Calculated properties

## monoclinic N$_{4}$Sr$_{3}$U [P2/c, #13]
r2SCAN results
bulk/shear modulus ratio: 1.82
longitudinal speed of sound: 5.22 km s⁻¹
transverse speed of sound: 2.94 km s⁻¹
average acoustic velocity: 3.27 km s⁻¹
Debye temperature θ$_{D}$: 377 K
minimum lattice thermal conductivity: 0.93 W m⁻¹ K⁻¹

## hexagonal Au$_{4}$BaZn$_{6}$ [P$\bar{6}$m2, #187]
r2SCAN results
remark: metallic, and in good metals electrons carry most of the heat
bulk/shear modulus ratio: 4.73
longitudinal speed of sound: 3.28 km s⁻¹
transverse speed of sound: 1.33 km s⁻¹
average acoustic velocity: 1.51 km s⁻¹
Debye temperature θ$_{D}$: 169 K
minimum lattice thermal conductivity: 0.47 W m⁻¹ K⁻¹

## triclinic F$_{9}$O$_{3}$V$_{4}$ [P1, #1]
r²SCAN+U results
bulk/shear modulus ratio: 0.64
longitudinal speed of sound: 5.01 km s⁻¹
transverse speed of sound: 3.57 km s⁻¹
average acoustic velocity: 3.87 km s⁻¹
Debye temperature θ$_{D}$: 495 K
minimum lattice thermal conductivity: 1.3 W m⁻¹ K⁻¹

## Ag2In8Ga [C2/m]
r2SCAN results
remark: metallic, and in good metals electrons carry most of the heat
bulk/shear modulus ratio: 4.98
longitudinal speed of sound: 2.80 km s⁻¹
transverse speed of sound: 1.12 km s⁻¹
average acoustic velocity: 1.26 km s⁻¹
Debye temperature θ$_{D}$: 130 K
minimum lattice thermal conductivity: 0.33 W m⁻¹ K⁻¹

## monoclinic CScY [C2/m, #12]
r²SCAN+rVV10 results
remark: metallic, and in good metals electrons carry most of the heat
bulk/shear modulus ratio: 1.86
longitudinal speed of sound: 5.62 km s⁻¹
transverse speed of sound: 3.15 km s⁻¹
average acoustic velocity: 3.50 km s⁻¹
Debye temperature θ$_{D}$: 383 K
minimum lattice thermal conductivity: 0.89 W m⁻¹ K⁻¹

## orthorhombic Cu$_{2}$GeHgS$_{2}$Te$_{2}$ [Fmm2, #42]
r2SCAN results
bulk/shear modulus ratio: 2.68
longitudinal speed of sound: 3.75 km s⁻¹
transverse speed of sound: 1.87 km s⁻¹
average acoustic velocity: 2.10 km s⁻¹
Debye temperature θ$_{D}$: 216 K
minimum lattice thermal conductivity: 0.50 W m⁻¹ K⁻¹

## MgCrO4 [C2/m]
r2SCAN results
bulk/shear modulus ratio: 2.22
longitudinal speed of sound: 6.96 km s⁻¹
transverse speed of sound: 3.69 km s⁻¹
average acoustic velocity: 4.13 km s⁻¹
Debye temperature θ$_{D}$: 532 K
minimum lattice thermal conductivity: 1.5 W m⁻¹ K⁻¹

## monoclinic Ca$_{2}$NbO$_{6}$Sc [C2/m, #12]
r2SCAN results
bulk/shear modulus ratio: 1.83
longitudinal speed of sound: 8.29 km s⁻¹
transverse speed of sound: 4.66 km s⁻¹
average acoustic velocity: 5.19 km s⁻¹
Debye temperature θ$_{D}$: 669 K
minimum lattice thermal conductivity: 1.8 W m⁻¹ K⁻¹

## monoclinic CuInSe$_{3}$Sr [P2$_{1}$/m, #11]
r²SCAN+rVV10 results
bulk/shear modulus ratio: 1.88
longitudinal speed of sound: 3.91 km s⁻¹
transverse speed of sound: 2.18 km s⁻¹
average acoustic velocity: 2.43 km s⁻¹
Debye temperature θ$_{D}$: 250 K
minimum lattice thermal conductivity: 0.55 W m⁻¹ K⁻¹

## tetragonal FeGa$_{2}$Pt$_{9}$ [P4/mmm, #123]
r2SCAN results
remark: metallic, and in good metals electrons carry most of the heat
bulk/shear modulus ratio: 2.86
longitudinal speed of sound: 4.43 km s⁻¹
transverse speed of sound: 2.16 km s⁻¹
average acoustic velocity: 2.43 km s⁻¹
Debye temperature θ$_{D}$: 294 K
minimum lattice thermal conductivity: 0.81 W m⁻¹ K⁻¹

## L12 CrPd$_{3}$ [Pm$\bar{3}$m, #221]
r2SCAN results
remark: metallic, and in good metals electrons carry most of the heat
bulk/shear modulus ratio: 2.96
longitudinal speed of sound: 4.85 km s⁻¹
transverse speed of sound: 2.34 km s⁻¹
average acoustic velocity: 2.63 km s⁻¹
Debye temperature θ$_{D}$: 319 K
minimum lattice thermal conductivity: 0.88 W m⁻¹ K⁻¹

## monoclinic C$_{4}$H$_{4}$BrN$_{2}$O$_{3}$Rb [P2$_{1}$/c, #14]
r²SCAN+rVV10 results
bulk/shear modulus ratio: 1.92
longitudinal speed of sound: 3.37 km s⁻¹
transverse speed of sound: 1.87 km s⁻¹
average acoustic velocity: 2.08 km s⁻¹
Debye temperature θ$_{D}$: 264 K
minimum lattice thermal conductivity: 0.72 W m⁻¹ K⁻¹

## Ta2Ru3 [I4/mmm]
r2SCAN results
remark: metallic, and in good metals electrons carry most of the heat
bulk/shear modulus ratio: 2.79
longitudinal speed of sound: 5.14 km s⁻¹
transverse speed of sound: 2.53 km s⁻¹
average acoustic velocity: 2.84 km s⁻¹
Debye temperature θ$_{D}$: 339 K
minimum lattice thermal conductivity: 0.91 W m⁻¹ K⁻¹

## Ba2AgGa2 [C2/m]
r2SCAN results
remark: metallic, and in good metals electrons carry most of the heat
bulk/shear modulus ratio: 2.13
longitudinal speed of sound: 2.85 km s⁻¹
transverse speed of sound: 1.53 km s⁻¹
average acoustic velocity: 1.71 km s⁻¹
Debye temperature θ$_{D}$: 161 K
minimum lattice thermal conductivity: 0.33 W m⁻¹ K⁻¹

## tetragonal Pt$_{4}$Sb$_{4}$Ti$_{2}$Zr [I$\bar{4}$2m, #121]
r2SCAN results
bulk/shear modulus ratio: 2.56
longitudinal speed of sound: 4.44 km s⁻¹
transverse speed of sound: 2.25 km s⁻¹
average acoustic velocity: 2.52 km s⁻¹
Debye temperature θ$_{D}$: 268 K
minimum lattice thermal conductivity: 0.63 W m⁻¹ K⁻¹

## tetragonal CrPd$_{6}$Pt [P4/mmm, #123]
r2SCAN results
remark: metallic, and in good metals electrons carry most of the heat
bulk/shear modulus ratio: 3.23
longitudinal speed of sound: 4.62 km s⁻¹
transverse speed of sound: 2.16 km s⁻¹
average acoustic velocity: 2.44 km s⁻¹
Debye temperature θ$_{D}$: 295 K
minimum lattice thermal conductivity: 0.82 W m⁻¹ K⁻¹

## monoclinic Ba$_{6}$NP$_{2}$ [P2$_{1}$/c, #14]
r²SCAN+rVV10 results
bulk/shear modulus ratio: 1.79
longitudinal speed of sound: 3.09 km s⁻¹
transverse speed of sound: 1.75 km s⁻¹
average acoustic velocity: 1.95 km s⁻¹
Debye temperature θ$_{D}$: 177 K
minimum lattice thermal conductivity: 0.34 W m⁻¹ K⁻¹

## Ag2VO3F [P21/c]
r2SCAN results
bulk/shear modulus ratio: 4.53
longitudinal speed of sound: 4.04 km s⁻¹
transverse speed of sound: 1.67 km s⁻¹
average acoustic velocity: 1.89 km s⁻¹
Debye temperature θ$_{D}$: 239 K
minimum lattice thermal conductivity: 0.74 W m⁻¹ K⁻¹

## Sc4InC2As [P-6m2]
r2SCAN results
remark: metallic, and in good metals electrons carry most of the heat
bulk/shear modulus ratio: 1.62
longitudinal speed of sound: 6.23 km s⁻¹
transverse speed of sound: 3.63 km s⁻¹
average acoustic velocity: 4.02 km s⁻¹
Debye temperature θ$_{D}$: 462 K
minimum lattice thermal conductivity: 1.1 W m⁻¹ K⁻¹

## cubic CrGaRhZn [F$\bar{4}$3m, #216]
r2SCAN results
remark: metallic, and in good metals electrons carry most of the heat
bulk/shear modulus ratio: 2.25
longitudinal speed of sound: 5.32 km s⁻¹
transverse speed of sound: 2.81 km s⁻¹
average acoustic velocity: 3.14 km s⁻¹
Debye temperature θ$_{D}$: 391 K
minimum lattice thermal conductivity: 1.1 W m⁻¹ K⁻¹

## LaCrRuO6 [P-1]
r²SCAN+U results
bulk/shear modulus ratio: 2.94
longitudinal speed of sound: 6.28 km s⁻¹
transverse speed of sound: 3.04 km s⁻¹
average acoustic velocity: 3.42 km s⁻¹
Debye temperature θ$_{D}$: 433 K
minimum lattice thermal conductivity: 1.2 W m⁻¹ K⁻¹

## orthorhombic Pd$_{2}$SiSr [Pmmn, #59]
r2SCAN results
remark: metallic, and in good metals electrons carry most of the heat
bulk/shear modulus ratio: 3.51
longitudinal speed of sound: 3.88 km s⁻¹
transverse speed of sound: 1.76 km s⁻¹
average acoustic velocity: 1.99 km s⁻¹
Debye temperature θ$_{D}$: 214 K
minimum lattice thermal conductivity: 0.54 W m⁻¹ K⁻¹

## trigonal BiCoO$_{6}$Ru [P312, #149]
r²SCAN+U results
remark: metallic, and in good metals electrons carry most of the heat
bulk/shear modulus ratio: 1.82
longitudinal speed of sound: 5.62 km s⁻¹
transverse speed of sound: 3.16 km s⁻¹
average acoustic velocity: 3.52 km s⁻¹
Debye temperature θ$_{D}$: 463 K
minimum lattice thermal conductivity: 1.3 W m⁻¹ K⁻¹

## ScZnAl [P-6m2]
r2SCAN results
remark: metallic, and in good metals electrons carry most of the heat
bulk/shear modulus ratio: 1.25
longitudinal speed of sound: 6.51 km s⁻¹
transverse speed of sound: 4.05 km s⁻¹
average acoustic velocity: 4.46 km s⁻¹
Debye temperature θ$_{D}$: 510 K
minimum lattice thermal conductivity: 1.2 W m⁻¹ K⁻¹

## tetragonal Cu$_{3}$RuZn$_{4}$ [P4/mmm, #123]
r2SCAN results
remark: metallic, and in good metals electrons carry most of the heat
bulk/shear modulus ratio: 3.17
longitudinal speed of sound: 4.85 km s⁻¹
transverse speed of sound: 2.29 km s⁻¹
average acoustic velocity: 2.57 km s⁻¹
Debye temperature θ$_{D}$: 328 K
minimum lattice thermal conductivity: 0.96 W m⁻¹ K⁻¹

## orthorhombic CoCrO$_{4}$ [Cmcm, #63]
r²SCAN+U results
bulk/shear modulus ratio: 1.70
longitudinal speed of sound: 5.89 km s⁻¹
transverse speed of sound: 3.38 km s⁻¹
average acoustic velocity: 3.76 km s⁻¹
Debye temperature θ$_{D}$: 490 K
minimum lattice thermal conductivity: 1.4 W m⁻¹ K⁻¹

## orthorhombic PRhV [Pnma, #62]
r2SCAN results
bulk/shear modulus ratio: 1.82
longitudinal speed of sound: 6.73 km s⁻¹
transverse speed of sound: 3.79 km s⁻¹
average acoustic velocity: 4.21 km s⁻¹
Debye temperature θ$_{D}$: 530 K
minimum lattice thermal conductivity: 1.4 W m⁻¹ K⁻¹

## cubic Co$_{2}$Cr$_{3}$N [P4$_{1}$32, #213]
r2SCAN results
remark: metallic, and in good metals electrons carry most of the heat
bulk/shear modulus ratio: 1.64
longitudinal speed of sound: 6.60 km s⁻¹
transverse speed of sound: 3.83 km s⁻¹
average acoustic velocity: 4.25 km s⁻¹
Debye temperature θ$_{D}$: 571 K
minimum lattice thermal conductivity: 1.6 W m⁻¹ K⁻¹

## Sc8C3O4N [R-3m]
r2SCAN results
remark: metallic, and in good metals electrons carry most of the heat
bulk/shear modulus ratio: 1.34
longitudinal speed of sound: 9.29 km s⁻¹
transverse speed of sound: 5.68 km s⁻¹
average acoustic velocity: 6.27 km s⁻¹
Debye temperature θ$_{D}$: 822 K
minimum lattice thermal conductivity: 2.2 W m⁻¹ K⁻¹

## cubic perovskite AgF$_{3}$Ni
r²SCAN+U results
bulk/shear modulus ratio: 2.81
longitudinal speed of sound: 5.02 km s⁻¹
transverse speed of sound: 2.47 km s⁻¹
average acoustic velocity: 2.77 km s⁻¹
Debye temperature θ$_{D}$: 357 K
minimum lattice thermal conductivity: 1.0 W m⁻¹ K⁻¹

## rhombohedral OSZr$_{6}$ [R$\bar{3}$, #148]
r2SCAN results
remark: metallic, and in good metals electrons carry most of the heat
bulk/shear modulus ratio: 2.47
longitudinal speed of sound: 5.51 km s⁻¹
transverse speed of sound: 2.82 km s⁻¹
average acoustic velocity: 3.16 km s⁻¹
Debye temperature θ$_{D}$: 347 K
minimum lattice thermal conductivity: 0.85 W m⁻¹ K⁻¹

## trigonal CaMn$_{2}$P$_{2}$ [P$\bar{3}$m1, #164]
r2SCAN results
bulk/shear modulus ratio: 1.39
longitudinal speed of sound: 5.91 km s⁻¹
transverse speed of sound: 3.58 km s⁻¹
average acoustic velocity: 3.96 km s⁻¹
Debye temperature θ$_{D}$: 439 K
minimum lattice thermal conductivity: 1.0 W m⁻¹ K⁻¹